Formula; Case; Theory; Remark; Result
C atom in an interstitial position near the boundary between nitrided SiO2 and 4H-SiC polar faces; 0.6 Å into the amorphous SiO2 from interface 2, the C face, (000-1), of 4H-SiC against nitrided SiO2, bonded to 1 C + 3 Si at charge +2, bonded to 1 C + 2 Si at charge -4; hybrid DFT (HSE06); "one site in one model; a metastable level; includes a wider rearrangement of the stack; its depth differs with its charge; this method missed its lab check; includes rebonding"; "vertical (+1 → 0) level relative to the valence band maximum of 4H-SiC 2.55 eV; relaxation energy after the vertical transition from charge +1 to 0 2.42 eV; offset ΔQ of the potential energy minima in the configuration coordinate diagram, +1/0 7.8 amu^½ Å"
C occupying one Si site near the interface between (0001)-oriented 4H-SiC and its Al2O3 overlayer; 4H-SiC (0001) (Si face) against Al2O3, interface 1, 1.0 Å deep on the 4H-SiC side, C_3O_1 site; hybrid DFT (HSE06); "one site in one model; one charge is only metastable; includes a wider rearrangement of the stack; this method missed its lab check; includes rebonding"; "vertical (-1 → 0) level relative to the valence band maximum of 4H-SiC 1.88 eV; relaxation energy after the vertical transition from charge -1 to 0 1.78 eV; offset ΔQ of the potential energy minima in the configuration coordinate diagram, 0/-1 4.8 amu^½ Å"